formula; system; functional; remark; thermodynamic charge-state transition energy (0/-1) from the valence band top of GaN [eV]
an N vacancy near the interface of Al2O3 on GaN(0001); 0.9 Å into the GaN from interface 2, the N face, (000-1), of GaN against Al2O3, at a site bonded to 1 Al + 3 Ga; TASK; "one site in one model; one charge is only metastable; the same calculation in HSE06 missed its lab check"; 3.54